Computed values

DFT-r2SCAN gives P_Se–O_Se in 2H-WSe₂ (P6₃/mmc) (2H polytype, at the measured lattice, charge -1, C3v symmetry, local vibrational mode: the highest of 5) an ω_harm of 552 cm⁻¹ and a ¹⁸O-labelled mode wavenumber in the harmonic approximation (label replacing the ¹⁶O of the defect) of 524 cm⁻¹. LAK on r²SCAN geometries gives an O atom (bonded to 3 In and 1 Ga at 1.82 to 2.53 Å) in amorphous mixed oxide of indium, gallium and zinc in the atomic proportions 2:1:1 (undefected host, quenched structure no. 8) (remark: such values missed their lab check; a learned potential made the glass) a ¹⁷O NMR quadrupolar coupling parameter C_Q of -4.24 MHz. DFT-r2SCAN gives an O atom (bonded to 3 Ga; 3.61 Å from the defect) at interstitial H (charge +1; as a hydroxyl; nearest metals Ga at 2.5 Å, Ga at 2.5 Å, Ga at 2.7 Å, Ga at 2.9 Å and Ga at 3.1 Å) in a-Ga₂O₃ (remark: such values missed their lab check; a learned potential made the glass) a ¹⁷O NMR quadrupolar coupling parameter C_Q of 6.39 MHz and a η (EFG) of 0.32. PBE0-D3(BJ)//ωB97X-D3(BJ) gives the initial complex formed between NiCl₂ and SiHCl in the gas phase en route to the insertion product Ni(SiHCl₂)Cl (triplet state) (remark: not checked against measurements) a 298 K enthalpy referenced to the isolated reactants of -118.5 kJ/mol. rev-vdW-DF2 gives gaseous Cu(C13H25N2)(C8H18Si2) (C13H25N2 has SMILES CC(=CC(C)=NCC(C)C)[N-]CC(C)C, C8H18Si2 has SMILES C[Si](C)(C)C#C[Si](C)(C)C) (from the P1̄ crystal, 2 f.u. per primitive cell) a lowest harmonic vibrational frequency of 7 cm⁻¹. r²SCAN+rVV10 gives a gain peak (mostly the antisymmetric N-H stretch of NH2 bonded to N and Ru) in the infrared difference spectrum (after less before, reacting groups only, field normal to the surface, 20 cm-1 line width) of the step O-Ru(EtCp)* + N2H4 → O-Ru(NHNH2)* + EtCpH (earlier: Ru(EtCp)(dmpd) binds at O-H and loses dmpd as Hdmpd; dmpd = 2,4-dimethylpentadienyl) on (101)-oriented alpha-cristobalite SiO₂ with 4.9 Q3 Si-OH surface sites per nm² (cell covering 1.6 square nanometres) (remark: such values missed their lab check in r2SCAN+rVV10; the product may have lower forms) a harmonic vibrational wavenumber ν̃ of 3495 cm⁻¹. DFT-r2SCAN predicts that rutile GeO2 (P42/mnm) with W on 2.08% of the Ge sites (7.5×10²⁰ cm⁻³) (periodic array of neutral dopants, at the undoped r2SCAN lattice, site symmetry mmm, no spin-orbit coupling) (remark: not checked against measurements) has a computed host bandgap before doping of 2.453 eV. r²SCAN+rVV10 predicts that the reaction Si-H* + InEt3 → Si-InEt2* + C2H6 (ligand exchange on a hydrogen-ended surface) on Si(100)-2×1 slab with the dangling bond of every dimer atom saturated by one H (calculated in a cell of 1.18 square nanometers) has a zero-point vibrational energy (ZPVE) correction to the barrier from the adsorbed state of -0.03 eV, a ΔE_ZPE of the TS, referenced to infinitely separated reactants of -0.03 eV, a ZPE correction to the pre-reaction adsorption energy of 0.00 eV and a ΔE_ZPE of reaction, separated products minus separated reactants of 0.10 eV. G0W0@ωB97X-D3(BJ)//ωB97X-D3(BJ) gives gaseous Co(NH2)(chd) (name: amido(1,3-cyclohexadiene)cobalt) (remark: not checked against measurements; a ground state's spin is unsure) a vertical ionization energy from occupied level 7 (counted from the HOMO, degenerate levels as one) of 8.9 eV, a vertical ionization energy from occupied level 8 (counted from the HOMO, degenerate levels as one) of 9.0 eV, a vertical ionization energy from occupied level 9 (counted from the HOMO, degenerate levels as one) of 9.5 eV, a vertical ionization energy from occupied level 10 (counted from the HOMO, degenerate levels as one) of 9.7 eV, a vertical ionization energy from occupied level 11 (counted from the HOMO, degenerate levels as one) of 10.6 eV and a vertical ionization energy from occupied level 12 (counted from the HOMO, degenerate levels as one) of 11.0 eV. PBEsol on r²SCAN geometries gives Mn migration by the vacancy mechanism in RhAl (Pm-3m) (on Rh's site, paired with a vacancy of Rh) (remark: the same calculation in r2SCAN missed its lab check; an upper bound) an Ea for diffusion at constant cv of 3.43 eV. rev-vdW-DF2 predicts that H₂ on Ru(101̄5) in the presence of preadsorbed acac (2.4 ligands/nm²) (1.69 nm² cell, acac: acetylacetonate) (remark: it may split as it lands) has a nearest surface Ru distance from adsorbate H of 1.76 angstrom and an adsorbate H–H bond length of 0.89 angstrom. r²SCAN on r²SCAN+rVV10 geometries gives a surface Ir atom (bonded to 9 Ir, and to F of the adsorbate; level with the adsorbate-free surface's top heavy atom; one of 2 alike) beside intact adsorbed TaF5 on clean Ir(111) (at a coverage of 0.98/nm²) a ground-state Bader charge of Ir of 0.14 e and a Bader charge of Ir with the core hole (hole charge included) of -0.02 e. HSE06-D3(BJ)//r²SCAN+rVV10 with a ωB97M-V cluster correction predicts that the reaction GeCl4(g) + H* → GeCl3* + HCl(g) (exchange with a surface group; the two bonds swap partners) at a surface Ge atom on H-terminated Ge(110) (cell cross-section 1.36 nm² parallel to the surface) (remark: not checked against measurements) has a precursor-state adsorption energy before reaction (negative = bound) of -0.41 eV, a net reaction energy including product desorption, from separated reactants to separated products of -0.30 eV, a reaction energy excluding product desorption (separated reactants to adsorbed products) of -0.54 eV and a ΔE_des of the gaseous product of 0.24 eV. r²SCAN with HSE06 band edges predicts that Hf_Nb in trigonal LiNbO₃ (remark: a further charge may be stable; this method missed its lab check) has a highest thermodynamically stable charge state of 1 e. r²SCAN ΔSCF predicts that an O atom (neighbours Zn at 1.90 Å (which has 4 O), Zn at 1.98 Å (4 O), Zn at 2.22 Å (4 O), In at 2.32 Å (6 O)) in amorphous oxide of In and Zn in the atomic ratio 1:2 (undefected host, quenched structure no. 7) (remark: not checked against measurements; a learned potential made the glass) has an O 1s core-level binding energy shift relative to the O average in the defect-free film of 0.33 eV. DFT-r2SCAN gives a Zn atom (bonded to 4 O; 3.39 Å from the defect) at an O vacancy (charge 0; the missing O was bonded to 1 In and 2 Zn; nearest metals Zn at 1.7 Å, In at 1.8 Å, Zn at 2.3 Å, Zn at 3.4 Å and Zn at 3.5 Å) in amorphous oxide of In and Zn in the atomic ratio 1:1 (remark: such values missed their lab check; a learned potential made the glass; the structure isn't a minimum in HSE06) an electric quadrupole interaction constant C_Q(⁶⁷Zn) of -29.1 MHz and a η (EFG) of 0.35. DFT (LDA) predicts that wurtzite ZnO with 16.7% Na and 16.7% Y on the cation sublattice (zero stress, one Zn₃₂Na₈Y₈O₄₈ special quasirandom structure (SQS)) (remark: not checked against measurements) has a √(C33^D/ρ) of 5.56 km s⁻¹. r²SCAN+rVV10 predicts that the Re_6 cluster on the bare CoSi₂(111) surface, Si-Co-Si trilayer termination (remark: this method missed its lab check; reactions weren't searched for, so a lower one may exist) has an energy of the surface-bond-breaking configuration relative to the lowest-energy intact configuration of -1.06 eV. DFT-r2SCAN predicts that Br trapped at a vacancy of Co in CoAl (Pm-3m) (Br next to 8 Al and 6 Co) (remark: run without spin, though r2SCAN would give the crystal moments) has a net Bader charge of bromine of -1.25 e and a QTAIM atomic basin volume of Br of 19.0 Å^3. r²SCAN+rVV10//rev-vdW-DF2 predicts that CpH on the Al/Ru-terminated RuAl(110) surface (remark: the same calculation in rev-vdW-DF2 missed its lab check on binding energies; the slab's lower magnetic state isn't used) has a ΔG of adsorption at 200 °C and a pressure of 10 Pa, harmonic adsorbate model of -0.90 eV, a ΔG of adsorption at 300 °C and a pressure of 10 Pa, harmonic adsorbate model of -0.62 eV and a ΔG of adsorption at 400 °C and a pressure of 10 Pa, harmonic adsorbate model of -0.35 eV. DFT-HSE06 gives Sc_Hf–Nb_Hf in m-HfO₂ (charge -1, spin 1/2, about C1 symmetry, nucleus: O with 1 Nb at 1.96 Å, 1 Hf at 2.10 Å and 1 Sc at 2.10 Å, 1.96 Å from the atom with the most spin) an isotropic ¹⁷O hyperfine constant A_iso of 4.07 MHz, a ¹⁷O anisotropic hfi parameter (A∥ − a)/2 of -4.68 MHz, an eQV_zz/h at the ¹⁷O nucleus of 1.68 MHz, a quadrupole asymmetry parameter of 0.41, a Voronoi spin population of the atom of 0.028 electrons and a PAW-sphere s spin population of the atom of -0.001 electrons. LAK ΔSCF on r²SCAN geometries gives an In atom (with a share of the trapped electrons; neighbours O at 2.06, 2.21, 2.41 and 2.42 Å; nearest metal In at 2.85 Å; 2.13 Å from the defect) at an O vacancy with one H 2.1 Å away (charge -1; as H on metal; the missing O was bonded to 2 In, 1 Ga and 1 Zn; the metals nearest to the vacant site are In at 1.3 Å, In at 2.1 Å, Ga at 2.3 Å, Zn at 2.7 Å and Ga at 3.4 Å) in InGaZnO₄ quenched into the amorphous state at 3 K ps⁻¹ (remark: not checked against measurements; a learned potential made the glass; metals trap two of the electrons, and in HSE06 such forms are almost never as stable as charge +1; without the cell's charged background, about 0.2 eV higher per unit of positive charge) an In 3d core-level binding energy shift relative to the In average in the defect-free film of -0.28 eV. DFT-r2SCAN gives a Ga atom (neighbours O at 1.86, 1.87 and 1.93 Å; H at 1.53 Å; nearest metal Ga at 2.81 Å; 1.53 Å from the defect) at interstitial H (charge -1; as H on metal; nearest metals Ga at 1.5 Å, Zn at 2.2 Å, Ga at 2.7 Å, Ga at 3.0 Å and Ga at 3.3 Å) in amorphous Ga-Zn oxide (Ga:Zn = 5:1) (remark: not checked against measurements; a learned potential made the glass; usually not the lowest form at this charge; includes a lasting rearrangement of the glass; without the cell's charged background, about 0.2 eV higher per unit of positive charge; with the core hole its sign may differ) an initial-state chemical shift of the Ga 1s binding energy from its mean in the defect-free film of 0.09 eV and a ΔEB(Ga 1s, initial state) with respect to the same site in the defect-free cell of -0.13 eV. DD-PBE0 on HSE06 geometries predicts that La_Zr–F_O in zircon-type ZrSiO₄ (charge -1, spin 1/2, about Cs symmetry, nucleus: Zr with 7 O at 2.14 to 2.35 Å and 1 F at 2.38 Å, with the most spin) (remark: hardly checked against measurements for such a metal; this charge is never the stable one; much of the isotropic part may be the PAW potential's error; the isotropic part is numerically unsure by about 3 MHz; the orbital term is left out, and may be large; the isotropic part lacks core polarization) has a ⁹¹Zr Fermi contact term A_iso of 191 MHz.